Q: What does SevenNet-l3i5 (machine-learned potential) give for the barium magnesium tin silicide Ba₂Mg₆SnSi₂ (Cm, no. 8) (remark: without LO-TO splitting)?
A: The highest-frequency Γ mode without LO–TO splitting is 250 cm⁻¹.

Q: What does rVV10 give for C₃H₅AuFAs (P2₁/m, no. 11)?
A: The volume per atom is 10.0 A^3/atom.

Task: estimate the HISS result for Cl2 F2 Ru1 (Cmmm, no. 65) (constrained to the RuF₂Br₂ lattice).
Answer: calculated E_g 3.45 eV

Q: What does r²SCAN give for the Ag-In compound Ag₃In₂ (P3̄m1, no. 164)?
A: The density of states within about 0.2 eV of the Fermi energy is 0.254 states/eV per atom and the ΔE relative to Fddd is -60.56 meV atom⁻¹.

Task: estimate the HSE result for ordered Mg₀.₂₅Zn₀.₇₅Se₀.₅Te₀.₅ (Cmm2, no. 35) (remark: doubtful).
Answer: optical extinction coefficient at a wavelength of 589 nm 0.014

Q: What does GGA-PBEsol give for the Rh-Pd-In compound RhPdIn₂ (P4/mmm, no. 123) (initial symmetry P4/mmm, configuration 2)?
A: The formation enthalpy is -0.47 eV/atom.

Q: What does MACE-MPA-0 (machine-learned potential) give for ordered In₀.₂₅Ga₀.₅Al₀.₂₅Sb (I4̄, no. 82)?
A: The Hill-averaged shear modulus G_H is 23.35 GPa, the Hill Young's modulus E_H is 60.28 GPa, the elastic modulus C11 is 67.60 GPa, the elastic modulus C12 is 38.42 GPa, the elastic modulus C13 is 38.50 GPa and the elastic modulus C33 is 66.09 GPa.

Q: What does r²SCAN give for the Hf-Pd-In compound HfPd₂In (P4/mmm, no. 123) (-0.75% [100] uniaxial strain)?
A: The density of states within about 0.2 eV of the Fermi energy is 0.460 states/eV per atom, the average v_F is 4.436 10⁵ m/s, the E_strain is 0.290 meV atom⁻¹ and the tension-positive uniaxial stress is -0.648 GPa.